Calculated properties

interstitial H near the interface of nitrided SiO2 on Si0.75Ge0.25(110) strained to Si, 5.1 Å into the amorphous SiO2 from interface 2, bonded to 1 O at charge +1, bonded to 1 Si at charge -1 / TASK (remark: one site in one model; one charge is only metastable; its depth differs with its charge; the same calculation in HSE06 missed its lab check) / transition level above valence band of Si0.75Ge0.25 (+1/0): 0.92 eV / transition level above valence band of Si0.75Ge0.25 (0/-1): -0.76 eV